Formula	System	Theory	Remark	Result
wet-etch step in which aqueous HF2⁻ breaks the Ge-O bond of the SiGe oxide model Ge(OH)3-OSiH3	no further explicit waters, etchant at 1 mol/L, associative path	r²SCAN-D4/SMD//B3LYP-D4	this method missed its lab check; with so few waters the barrier may be far off	maximum Gibbs energy rise from the reactants or any minimum to a later transition state at 25 °C 27.5 kJ mol⁻¹; log10 of the reaction rate per bond in 1/s from the Eyring equation at 25 °C with 1 M etchant 8.0
wet-etch step in which aqueous OH⁻ breaks the Ge-O bond of the SiGe oxide model Ge(OH)3-OSiH3	2 additional explicit water molecules, 1 M etchant, associative mechanism	r²SCAN-D4/SMD//B3LYP-D4	this method missed its lab check	maximum Gibbs energy rise from the reactants or any minimum to a later transition state at 25 °C 28.5 kJ mol⁻¹; log10 of the reaction rate per bond in 1/s from the Eyring equation at 25 °C with 1 M etchant 7.8
aqueous cleavage of the Si-H bond of SiH(CH3)2-H (a cluster model of hydrogen-rich SiC or SiCO) by HF	extra explicit H2O: 3, etchant: 1 mol/L, pathway: direct, no adduct	ωB97M-V/C-PCM//B3LYP-D4	this method missed its lab check	maximum Gibbs energy rise from the reactants or any minimum to a later transition state at 25 °C 116.2 kJ mol⁻¹; log10 of the reaction rate per bond in 1/s from the Eyring equation at 25 °C with 1 M etchant -7.6
aqueous germanium–hydrogen bond oxidation in the Ge(SiH3)2(OH)–H cluster model of SiGe with H2O2 as the oxidant	multistep oxidation in 1 M etchant with 3 extra explicit solvent waters	LC-ωPBE-D3(BJ)/SMD//B3LYP-D4	this method missed its lab check; ωB97M-V's barriers for Ge and SiGe are far above those from measured etch rates	maximum Gibbs energy rise from the reactants or any minimum to a later transition state at 25 °C 173.7 kJ mol⁻¹; log10 of the reaction rate per bond in 1/s from the Eyring equation at 25 °C with 1 M etchant -17.6
wet-etch cleavage of the Ge–O bond of Ge(GeH3)(OH)2–OGeH3 (Ge native-oxide cluster model) by OH⁻(aq)	3 additional explicit water molecules, 1 M etchant, associative mechanism	r²SCAN-D4/SMD//B3LYP-D4	this method missed its lab check	maximum Gibbs energy rise from the reactants or any minimum to a later transition state at 25 °C 27.2 kJ mol⁻¹; log10 of the reaction rate per bond in 1/s from the Eyring equation at 25 °C with 1 M etchant 8.0
wet hydrolysis step breaking the Si–C bond of SiF3–CH2F, a low-k film cluster model with or without prior plasma exposure	extra explicit H2O: 3, medium: pure water, path: associative, not the lowest found	r²SCAN-D4/SMD//B3LYP-D4	this method missed its lab check; rough, as a constrained structure stands in for a saddle	maximum Gibbs energy rise from the reactants or any minimum to a later transition state at 25 °C 117.5 kJ mol⁻¹
Si–O bond cleavage in SiF3-OSiH3 (a cluster model of SiO2) by H3PO4 in aqueous solution	6 additional explicit water molecules, 1 M etchant, associative mechanism	PBE0-D3(BJ)/SMD//B3LYP-D4	this method missed its lab check	maximum Gibbs energy rise from the reactants or any minimum to a later transition state at 25 °C 48.0 kJ mol⁻¹; log10 of the reaction rate per bond in 1/s from the Eyring equation at 25 °C with 1 M etchant 4.4
the aqueous oxidation of the Ge-Si bond of GeH2(OH)-SiH3 (a cluster model of SiGe) by H2O2 with HF	3 further explicit waters, etchant at 1 mol/L, its parts already together, multistep oxidation	r²SCAN-D4/SMD//B3LYP-D4	this method missed its lab check; ωB97M-V's barriers for Ge and SiGe are far above those from measured etch rates	maximum Gibbs energy rise from the reactants or any minimum to a later transition state at 25 °C 71.4 kJ mol⁻¹; log10 of the Eyring rate constant per bond (s⁻¹) at 25 °C and 1 M preassociated etchant 0.3
the aqueous cleavage of the Si-N bond of Si(OH)3-NHSi(CH3)3 (a cluster model of SiCN) by HF with H3O⁺	3 further explicit waters, etchant at 1 mol/L, its parts already together, associative path	r²SCAN-D4/SMD//B3LYP-D4	this method missed its lab check; ωB97M-V's Si-N barriers are far below those from measured etch rates	maximum Gibbs energy rise from the reactants or any minimum to a later transition state at 25 °C 28.7 kJ mol⁻¹; log10 of the Eyring rate constant per bond (s⁻¹) at 25 °C and 1 M preassociated etchant 7.8
acid hydrolysis of the Ge–Se bond in the GeSe cluster model GeH2(OH)-SeGeH3 by aqueous H3O⁺	plus 3 explicit H2O, etchant conc. 1 M, proceeding associatively on a path other than the lowest found	ωB97M-V/SMD//B3LYP-D4	this method missed its lab check; a structure keeps a stray imaginary mode; probably too high, as the hydronium must stay beside the bond	maximum Gibbs energy rise from the reactants or any minimum to a later transition state at 25 °C 103.1 kJ mol⁻¹
the aqueous cleavage of the Si-Ge bond of SiH2-Ge on an edge of a ten-atom cage cut from silicon and capped with H, as on a (100) face, with Si elsewhere (a cluster model of SiGe) by OH⁻	3 further explicit waters, etchant at 1 mol/L, direct path with no adduct	PBE0-D3(BJ)/SMD//B3LYP-D4	this method missed its lab check; ωB97M-V's barriers for Ge and SiGe are far above those from measured etch rates	maximum Gibbs energy rise from the reactants or any minimum to a later transition state at 25 °C 52.0 kJ mol⁻¹; log10 of the reaction rate per bond in 1/s from the Eyring equation at 25 °C with 1 M etchant 3.7
F⁻ attack on a TaO(OH)2-OTaO(OH)2 cluster representing Ta2O5 with Ta–O bond rupture in aqueous medium	no additional explicit waters, 1 M etchant, path with the incoming group binding the metal first	LC-ωPBE-D3(BJ)/SMD//B3LYP-D4	this method missed its lab check; the metal has fewer neighbors than in many solids, so may react far more easily than its film; the metal may hold too few waters; with so few waters the barrier may be far off; ωB97M-V's barriers on metals are below measured ones; forms with a further bridge, which can be much lower, were left out	maximum Gibbs energy rise from the reactants or any minimum to a later transition state at 25 °C 83.0 kJ mol⁻¹; log10 of the reaction rate per bond in 1/s from the Eyring equation at 25 °C with 1 M etchant -1.8
the aqueous cleavage of the Hf-O bond of HfF3-OHf(OH)3 (a cluster model of HfO2) by HF with H3O⁺	3 further explicit waters, etchant at 1 mol/L, its parts already together, a path on which the metal first binds the new group	PBE0-D3(BJ)/SMD//B3LYP-D4	this method missed its lab check; the metal has fewer neighbors than in many solids, so may react far more easily than its film; the metal may hold too few waters; ωB97M-V's barriers on metals are below measured ones; forms with a further bridge, which can be much lower, were left out	maximum Gibbs energy rise from the reactants or any minimum to a later transition state at 25 °C 48.9 kJ mol⁻¹; log10 of the Eyring rate constant per bond (s⁻¹) at 25 °C and 1 M preassociated etchant 4.2
oxalic acid cleavage of the Hf-O bond in Hf(OH)3-OHf(OH)3, a cluster model of HfO2, in aqueous solution	pathway with the entering group first bound to the metal, at 1 M etchant with 3 more explicit waters	r²SCAN-D4/SMD//B3LYP-D4	this method missed its lab check; the metal has fewer neighbors than in many solids, so may react far more easily than its film; the metal may hold too few waters; ωB97M-V's barriers on metals are below measured ones; forms with a further bridge, which can be much lower, were left out	ΔG‡(25 °C, largest rise from reactants or any earlier minimum, incl. off-path) 53.2 kJ mol⁻¹; log10 of the reaction rate per bond in 1/s from the Eyring equation at 25 °C with 1 M etchant 3.5
the aqueous oxidation of the Si-Si bond of Si(SiH3)2F-SiH3 (a cluster model of silicon) by ClO⁻	3 further explicit waters, etchant at 1 mol/L, multistep oxidation	LC-ωPBE-D3(BJ)/SMD//B3LYP-D4	this method missed its lab check; rough, as its top isn't a saddle; only the oxidant's O transfer was searched, and its Cl transfer may be much faster	maximum Gibbs energy rise from the reactants or any minimum to a later transition state at 25 °C 57.5 kJ mol⁻¹; log10 of the reaction rate per bond in 1/s from the Eyring equation at 25 °C with 1 M etchant 2.7
the aqueous cleavage of the Si-N bond of SiF3-N(CH3)SiH3 (a cluster model of SiCN) by HF2⁻	3 further explicit waters, etchant at 1 mol/L, an alternative to the lowest path found, associative path	ωB97M-V/C-PCM//B3LYP-D4	this method missed its lab check; ωB97M-V's Si-N barriers are far below those from measured etch rates	maximum Gibbs energy rise from the reactants or any minimum to a later transition state at 25 °C 39.9 kJ mol⁻¹
the aqueous cleavage of the Si-Si bond of SiH(SiH3)2-SiH3 (a cluster model of silicon) by F⁻	4 further explicit waters, etchant at 1 mol/L, associative path	r²SCAN-D4/SMD//B3LYP-D4	this method missed its lab check	maximum Gibbs energy rise from the reactants or any minimum to a later transition state at 25 °C 116.0 kJ mol⁻¹; log10 of the reaction rate per bond in 1/s from the Eyring equation at 25 °C with 1 M etchant -7.5
H2SO4-aided water scission of the Si-O bond in Si(OH)3-OH, in the aqueous phase	explicit solvation by 3 extra waters, 1 molar etchant in preassociated form, associative channel	ωB97M-V/SMD//B3LYP-D4	this method missed its lab check	maximum Gibbs energy rise from the reactants or any minimum to a later transition state at 25 °C 60.5 kJ mol⁻¹; log10 of the Eyring rate constant per bond (s⁻¹) at 25 °C and 1 M preassociated etchant 2.2
W–O bond cleavage in WO2(OH)-OWO2OH (a cluster model of WO3) by NH3 in aqueous solution	pathway with the entering group first bound to the metal, at 1 M etchant with 3 more explicit waters	LC-ωPBE-D3(BJ)/SMD//B3LYP-D4	this method missed its lab check; the metal has fewer neighbors than in many solids, so may react far more easily than its film; the metal may hold too few waters; ωB97M-V's barriers on metals are below measured ones; forms with a further bridge, which can be much lower, were left out	maximum Gibbs energy rise from the reactants or any minimum to a later transition state at 25 °C 58.5 kJ mol⁻¹; log10 of the reaction rate per bond in 1/s from the Eyring equation at 25 °C with 1 M etchant 2.5
cleavage of the Ge–O bond of the germanium silicate cluster model GeF3-OSi(OH)3 by OH⁻ in water	3 additional explicit water molecules, 1 M etchant, associative mechanism	LC-ωPBE-D3(BJ)/SMD//B3LYP-D4	this method missed its lab check	maximum Gibbs energy rise from the reactants or any minimum to a later transition state at 25 °C 39.3 kJ mol⁻¹; log10 of the reaction rate per bond in 1/s from the Eyring equation at 25 °C with 1 M etchant 5.9
aqueous hydrolytic cleavage of Si-N in SiF2-NH within the SiF2NH(SiH2NH) ring, a model for silicon nitride	in neat water with 3 additional explicit waters, associative route	ωB97M-V/SMD//B3LYP-D4	this method missed its lab check; ωB97M-V's Si-N barriers are far below those from measured etch rates	maximum Gibbs energy rise from the reactants or any minimum to a later transition state at 25 °C 27.6 kJ mol⁻¹; log10(k_Eyring/s⁻¹) per bond at 25 °C in pure water 8.0
the aqueous cleavage of the Zr-N bond of ZrF3-NHZr(OH)3 (a cluster model of the oxidised surface of a nitride of Zr) by HF2⁻	3 further explicit waters, etchant at 1 mol/L, a path on which the metal first binds the new group	LC-ωPBE-D3(BJ)/SMD//B3LYP-D4	this method missed its lab check; the metal has fewer neighbors than in many solids, so may react far more easily than its film; the metal may hold too few waters; ωB97M-V's barriers on metals are below measured ones; forms with a further bridge, which can be much lower, were left out	maximum Gibbs energy rise from the reactants or any minimum to a later transition state at 25 °C 65.2 kJ mol⁻¹; log10 of the reaction rate per bond in 1/s from the Eyring equation at 25 °C with 1 M etchant 1.4
HF2⁻-induced rupture of the Ge–Ge bond in the model germanium cluster Ge(GeH3)2(OH)-GeH3 in water with NH4⁺ present	explicit solvation by 3 extra waters, 1 molar etchant in preassociated form, direct channel, not via an adduct	LC-ωPBE-D3(BJ)/SMD//B3LYP-D4	this method missed its lab check; ωB97M-V's barriers for Ge and SiGe are far above those from measured etch rates	maximum Gibbs energy rise from the reactants or any minimum to a later transition state at 25 °C 147.1 kJ mol⁻¹; log10 of the Eyring rate constant per bond (s⁻¹) at 25 °C and 1 M preassociated etchant -13.0
Si–Ge bond cleavage in SiH2(GeH3)-GeH3 (a cluster model of SiGe) by OH⁻ in aqueous solution	6 additional explicit water molecules, 1 M etchant, associative mechanism	r²SCAN-D4/SMD//B3LYP-D4	this method missed its lab check; ωB97M-V's barriers for Ge and SiGe are far above those from measured etch rates	maximum Gibbs energy rise from the reactants or any minimum to a later transition state at 25 °C 54.6 kJ mol⁻¹; log10 of the reaction rate per bond in 1/s from the Eyring equation at 25 °C with 1 M etchant 3.2
the aqueous cleavage of the Si-B bond of SiH2(OH)-BH3⁻ (a cluster model of boron-doped silicon) by HF with H3O⁺	3 further explicit waters, etchant at 1 mol/L, its parts already together, direct path with no adduct	r²SCAN-D4/SMD//B3LYP-D4	this method missed its lab check	maximum Gibbs energy rise from the reactants or any minimum to a later transition state at 25 °C 49.8 kJ mol⁻¹; log10 of the Eyring rate constant per bond (s⁻¹) at 25 °C and 1 M preassociated etchant 4.1
OH⁻-induced splitting of the Si–Si linkage in Si(SiH3)2F-SiH3 (a molecular model of silicon) in water with N(CH3)4⁺ present	explicit solvation by 3 extra waters, 1 molar etchant in preassociated form, associative channel	r²SCAN-D4/SMD//B3LYP-D4	this method missed its lab check	maximum Gibbs energy rise from the reactants or any minimum to a later transition state at 25 °C 24.2 kJ mol⁻¹; log10 of the Eyring rate constant per bond (s⁻¹) at 25 °C and 1 M preassociated etchant 8.5
the aqueous cleavage of the Si-O bond of Si(CH3)3-OH (a cluster model of a low-k organosilicate) by OH⁻	3 further explicit waters, etchant at 1 mol/L, associative path	LC-ωPBE-D3(BJ)/SMD//B3LYP-D4	this method missed its lab check	maximum Gibbs energy rise from the reactants or any minimum to a later transition state at 25 °C 84.6 kJ mol⁻¹; log10 of the reaction rate per bond in 1/s from the Eyring equation at 25 °C with 1 M etchant -2.0
bond-breaking attack by two HF on the Si–C bond of the low-k SiOCH model cluster Si(OSiH3)(OH)2–CH3 in water	3 further explicit waters, etchant at 1 mol/L, its parts already together, a second alternative to the lowest path found, dissociative path	ωB97M-V/SMD//B3LYP-D4	this method missed its lab check; rough, as a constrained structure stands in for a saddle	maximum Gibbs energy rise from the reactants or any minimum to a later transition state at 25 °C 175.1 kJ mol⁻¹
F⁻ attack on a MoO2(OH)-OMoO2OH cluster representing MoO3 with Mo–O bond rupture in aqueous medium	pathway with the entering group first bound to the metal, at 1 M etchant with 4 more explicit waters	r²SCAN-D4/SMD//B3LYP-D4	this method missed its lab check; the metal has fewer neighbors than in many solids, so may react far more easily than its film; the metal may hold too few waters; ωB97M-V's barriers on metals are below measured ones; forms with a further bridge, which can be much lower, were left out	maximum Gibbs energy rise from the reactants or any minimum to a later transition state at 25 °C 28.5 kJ mol⁻¹; log10 of the reaction rate per bond in 1/s from the Eyring equation at 25 °C with 1 M etchant 7.8
the aqueous oxidation of the Si-H bond of Si(SiH3)F2-H (a cluster model of silicon) by ClO⁻	3 further explicit waters, etchant at 1 mol/L, multistep oxidation	DLPNO-CCSD(T)/CBS//B3LYP-D4 plus ωB97M-V/SMD solvation	this method missed its lab check; only the oxidant's O transfer was searched, and its Cl transfer may be much faster	maximum Gibbs energy rise from the reactants or any minimum to a later transition state at 25 °C 45.9 kJ mol⁻¹; log10 of the reaction rate per bond in 1/s from the Eyring equation at 25 °C with 1 M etchant 4.7
Ge–H oxidation reaction between the germanium model cluster Ge(GeH3)(OH)2-H and H2O2 in water	multistep oxidation in 1 M etchant with 3 extra explicit solvent waters	ωB97M-V/SMD//B3LYP-D4	this method missed its lab check; ωB97M-V's barriers for Ge and SiGe are far above those from measured etch rates	maximum Gibbs energy rise from the reactants or any minimum to a later transition state at 25 °C 146.0 kJ mol⁻¹; log10 of the reaction rate per bond in 1/s from the Eyring equation at 25 °C with 1 M etchant -12.8; decimal logarithm of the second-order Eyring rate coefficient per bond in dm³ mol⁻¹ s⁻¹ at 25 °C and infinite dilution -12.8
hydrolytic cleavage by H3O⁺(aq) of the Ge–O bond in GeH3-OH	3 additional explicit water molecules, 1 M etchant, associative mechanism	r²SCAN-D4/SMD//B3LYP-D4	this method missed its lab check	maximum Gibbs energy rise from the reactants or any minimum to a later transition state at 25 °C 29.4 kJ mol⁻¹; log10 of the reaction rate per bond in 1/s from the Eyring equation at 25 °C with 1 M etchant 7.6